Computed values

We ran r2SCAN on TiSe2 [P42/mnm, #136] (remark: without LO-TO splitting) and found that its maximum zone-center phonon frequency (no LO-TO splitting) is 313 1/cm. When Ti3Si [Cmcm, #63] is calculated with mBEEF, the computed E_gap is 0.00 eV. When Rb2CdBr4 [I4/mmm, #139] is calculated with r²SCAN+rVV10, the electron effective mass is 0.43 m0. When Sc2SeS [R3m, #160] is calculated with MS-PBEl, the near-Fermi-level density of states (DOS, window half-width ≈ 0.2 eV) is 0.191 states/eV per atom and the mean Fermi speed is 2.797 10⁵ m/s. When Ca2ZnO3 [Cc, #9] is calculated with B1WC, the computed direct gap Eg,dir is 4.085 eV. When ScAg5 [P-62m, #189] is calculated with LDA, the cell volume per atom is 16.6 Å³/atom. When Zn2Pt5Cu [I4/mmm, #139] is calculated with r2SCAN, the mass per unit volume is 16.90 g/cm3, the mean nearest-neighbour distance is 2.708 Å, the length of lattice vector a is 5.548 Å, the cell parameter along the c axis is 7.469 Å and the average of the 12 shortest interatomic distances from the Zn site is 2.730 Å. When B2AsP [P-4m2, #115] is calculated with r²SCAN0 (remark: doubtful: it includes the strain energy of another functional's geometry), the formation energy referenced to the F-43m phases of BP and BAs is 15.32 meV/atom.